Calculated properties

hybrid DFT (HSE06) predicts that trigonal CsInBiH (P3m1, #156) (remark: doubtful) has a theoretical minimum vertical band gap of 0.492 eV. DFT-PBEsol gives Pd5ZnBi (P4/mmm) (+1% biaxial strain in the (001) plane) a R at 589 nm of 66.04 %, a n at 589 nm of 2.477, an extinction coefficient κ (λ = 589 nm) of 4.134, a n at 193 nm of 1.231 and an extinction coefficient κ (λ = 193 nm) of 1.615. PET-MAD-S 1.6 (machine-learned potential) gives trigonal MgSnCl6 (P312, #149) an enthalpy of formation of -1.4 eV/atom. vdW-DF3-opt2 gives orthorhombic ordered Na0.75Li0.25O (Amm2, #38) a CBM effective mass of 1.13 m₀. SevenNet-0 (machine-learned potential) gives hexagonal Sc2AlBN4 (P-6m2, #187) a mean atomic volume of 12 Å3/atom. rev-vdW-DF2 gives trigonal PoBiBr (P3m1, #156) (+1% uniaxial strain along [11-20]) a strong-absorption onset (α = 10 μm⁻¹) of 1.551 eV, a R at 589 nm of 49.09 %, a n at 589 nm of 5.000, an extinction coefficient κ (λ = 589 nm) of 1.813, a n at 193 nm of 0.730 and an extinction coefficient κ (λ = 193 nm) of 0.860. PET-MAD-S 1.6 (machine-learned potential) predicts that orthorhombic Cu3Ge (-1% uniaxial strain along [100]) has a mean atomic volume of 12 Å3/atom. DFT-PBEsol predicts that CuZnHgBSe4 (I-4) (-1% uniaxial strain along [100]) has a theoretical minimum vertical band gap of 0.316 eV. DFT (r2SCAN) predicts that monoclinic C3H6MoN2O6 (P21/m, #11) (remark: doubtful: it includes the strain energy of another functional's geometry) has an enthalpy of formation of -0.6 eV/atom. PBEsol+SOC predicts that NpNi2Si2 (I4/mmm) (+2.25% biaxial strain in the (110) plane) has a highest spin magnetic moment among all atomic sites of 3.053 μ_B and a maximum on-site orbital magnetic moment (absolute value) of 3.238 μ_B. DFT-PBEsol predicts that monoclinic LaZnSi2 (P21/m, #11) (+1.5% uniaxial strain along [100], other dimensions held) has an electronic DOS in a window of about ±0.2 eV centered on the Fermi energy of 0.364 states/eV per atom, an elastic strain energy of 1.575 meV atom⁻¹ and a uniaxial tensile stress (negative in compression) of 1.694 GPa. hybrid DFT (HSE06) gives rhombohedral ZnV2O4 (R3m, #160) (spins ferromagnetic) a highest spin magnetic moment among all atomic sites of 1.894 μ_B. Experiment gives ZnV2O4 (Fd-3m) an ordered moment of 0.8 μB (for V). DFT-PBEsol predicts that Nb5Ga2C3 (R-3m) has a volumetric mass density of 7.870 g/cm³, a mean NN distance of 2.300 Å, a unit-cell edge length a of 3.105 Å, a lattice parameter c of 48.53 Å and a mean radius of the first coordination shell around the niobium site of 2.185 Å. DFT-PBEsol gives rhombohedral BiGaCl6 (R-3, #148) a bulk modulus B of 27 GPa. DFT-PBEsol gives trigonal PbMnZnF6 (P312, #149) a mean atomic volume of 15 Å3/atom. HSEsol predicts that rhombohedral Be2BO3H (R-3c, #167) (+1.5% biaxial strain in the (0001) plane) has a theoretical energy gap of 7.4 eV. DFT-PBEsol predicts that monoclinic Ni3Sb4 (C2/m, #12) (at 5 GPa) has a mean atomic volume of 17 Å3/atom. DFT (r2SCAN) gives monoclinic Ag2CdSiSe3Te (Cm, #8) (at 1.5 GPa) an orientationally averaged effective hole mass (harmonic average) of 0.792 m₀. DFT-PBEsol predicts that tetragonal In4GeBi2Te (I-42m, #121) (remark: without LO-TO splitting) has a maximum zone-center phonon frequency (no LO-TO splitting) of 214 cm⁻¹. hybrid DFT (HSE06) predicts that tetragonal Au6InSb (I4/mmm, #139) has an enthalpy of formation of 0.0 eV/atom. DFT (r2SCAN) gives triclinic ordered KCaAs0.25P0.75 (P-1, #2) an energy relative to the ordered I4mm structure of -0.154 meV atom⁻¹. r2SCAN+D3(BJ) gives monoclinic C2H8FN4O4P (Cc, #9) (remark: doubtful) a CBM effective mass of 3.41 m₀. HSE06@PBE predicts that trigonal GaAl2Sb3 (P3m1, #156) has a theoretical energy gap of 1.1 eV. BEEF-vdW gives cubic Fe3CuO (Pm-3m, #221) a theoretical energy gap of 0.0 eV. MACE-MPA-0 (machine-learned potential) gives rhombohedral RuNi3GeSi3 (R3, #146) (remark: without LO-TO splitting) a maximum zone-center phonon frequency (no LO-TO splitting) of 326 cm⁻¹. DSH gives tetragonal MgY2SiN4 (I-42m, #121) a theoretical energy gap of 2.7 eV. SevenNet-l3i5 (machine-learned potential) predicts that orthorhombic Ca3SnF2 (Cmcm, #63) has a Voigt–Reuss–Hill shear modulus of 18.55 GPa, an isotropic Young's modulus in the Voigt–Reuss–Hill (VRH) scheme of 48.74 GPa, a Poisson's ratio (Voigt–Reuss–Hill average) of 0.314, a longitudinal sound speed in the polycrystalline material of 4.522 km s⁻¹, a transverse sound velocity v_t of the polycrystalline aggregate of 2.357 km s⁻¹ and a Debye temperature from elastic constants of 276.3 K. HSEsol gives μ-Ta6Ni7 a theoretical energy gap of 0.0 eV. DFT-PBEsol predicts that monoclinic Ag2CuSn2 (C2/m, #12) has a volumetric mass density of 9.057 g/cm³, a mean NN distance of 2.756 Å, a unit-cell edge length a of 9.391 Å, a unit-cell edge length b of 4.108 Å, a lattice parameter c of 6.401 Å and an interaxial angle β in the conventional cell of 129.9 deg. DFT-PBEsol predicts that In2GaSb3 (C2/m) has a theoretical energy gap of 0.0 eV. hybrid DFT (HSE06) gives LaBr3 (P63/mmc) a volumetric mass density of 5.400 g/cm³, a mean NN distance of 3.073 Å, a unit-cell edge length a of 5.354 Å, a lattice parameter c of 9.379 Å and a mean radius of the first coordination shell around the bromine site of 3.394 Å. In the lab, LaBr3 (P63/m) shows a density of 5.07 g/cm³ (given as specific gravity). hybrid DFT (HSE06) predicts that trigonal Fe2Pt (P-3m1, #164) (at 20 GPa) has a mean atomic volume of 13 Å3/atom.